MgZnO2 in P3m1 by LDA (remark: doubtful: it includes the strain energy of another functional's geometry) -> energy relative to the Cm order with 56% unlike pairs 0.451 meV/atom